Simulation summary

| Crystal | System | Theory | Remark | Gallium 2p core-level binding energy minus its mean value in the film without defects [eV] |
|---|---|---|---|---|
| amorphous In-Ga oxide (In:Ga = 1:2) | Ga atom (neighbours O at 1.81, 1.95 and 1.96 Å; H at 1.51 Å; nearest metal Ga at 2.79 Å; 1.51 Å from the defect) at an O vacancy with one H 3.4 Å away (charge +1; as H on metal; the missing O was bonded to 1 In and 3 Ga; the metals nearest to the vacant site are Ga at 1.8 Å, Ga at 2.0 Å, Ga at 2.2 Å, In at 2.7 Å and Ga at 3.3 Å) | LAK ΔSCF on r2SCAN geometries | not checked against measurements; a learned potential made the glass; without the cell's charged background, about 0.2 eV higher per unit of positive charge | -0.44 |
| a-InGaZnO (In:Ga:Zn = 2:3:1) | Ga atom (neighbours O at 1.80, 1.84, 1.86 and 1.86 Å; nearest metal Ga at 2.96 Å), undefected host, quenched structure no. 7 | LAK ΔSCF on r2SCAN geometries | not checked against measurements; a learned potential made the glass | -0.26 |